| compound | symmetry | expt. | functional | result |
|---|---|---|---|---|
| Sr2Rh3Ir2B4 | #69 | - | DFT-PBEsol | density 9.75 g/cm³; states at Fermi level 0.42 per eV per atom |
| CaZnAsH | #166 | - | DFT-r2SCAN | density 4.24 g/cm³; cohesive energy 3.00 eV/atom |
| BaMg(O2)2 | #141 | - | DFT-r2SCAN | density 4.86 g/cm³; energy above competing phases 392 meV/atom; cohesive energy 4.17 eV/atom |
| MoRuP2 | #194 | - | DFT-r2SCAN | density 7.54 g/cm³; energy above competing phases 94 meV/atom; cohesive energy 5.25 eV/atom; states at Fermi level 0.40 per eV per atom |
| TaSeS | #186 | - | DFT (LDA) | density 8.45 g/cm³; states at Fermi level 0.79 per eV per atom |
| Tl2O3 | #60 | Tl2O3 (Ia-3): cohesive energy 3.12 eV per atom (heats of formation); Tl2O3 (cubic, Ia-3): density 10.2 g/cm³ (298 K) | DFT-r2SCAN | density 10.83 g/cm³; energy above competing phases 29 meV/atom; cohesive energy 3.29 eV/atom; states at Fermi level 0.06 per eV per atom |
| Tl3Cu2Te6 | #139 | - | r²SCAN+rVV10 | density 7.53 g/cm³; cohesive energy 2.91 eV/atom; states at Fermi level 0.482 per eV per atom |
| CsHgTeF | Cmc21 | - | r²SCAN+rVV10 | density 6.22 g/cm³; energy above competing phases 86 meV/atom; cohesive energy 2.66 eV/atom |
| Hf2PoO6 | #162 | - | DFT-r2SCAN | density 9.13 g/cm³; energy above competing phases 106 meV/atom; cohesive energy 6.34 eV/atom |
| KSb | #77 | KSb (P21/c): density 3.52 g/cm³ (X-ray) | r²SCAN+rVV10 | density 3.52 g/cm³; cohesive energy 2.34 eV/atom |
| La2RuCuI | R3m | - | DFT-r2SCAN | density 6.77 g/cm³; energy above competing phases 28 meV/atom; cohesive energy 4.56 eV/atom; states at Fermi level 0.66 per eV per atom |
| ThTe2Br2 | #2 | - | rev-vdW-DF2 | density 5.95 g/cm³ |
| NiAgSn2 | #164 | - | DFT-r2SCAN | density 8.46 g/cm³; energy above competing phases 41 meV/atom; cohesive energy 3.57 eV/atom; states at Fermi level 0.38 per eV per atom |
| LiLaS2 | R-3m | - | r²SCAN+rVV10 | density 3.81 g/cm³; energy above competing phases 68 meV/atom; cohesive energy 5.09 eV/atom |
| Ba16Re6O37 | #12 | - | DFT-r2SCAN | density 6.81 g/cm³; energy above competing phases -29 meV/atom; cohesive energy 5.74 eV/atom |
| ZrCuBe | #194 | - | DFT-r2SCAN | density 6.18 g/cm³; energy above competing phases 98 meV/atom; cohesive energy 4.59 eV/atom; states at Fermi level 0.83 per eV per atom |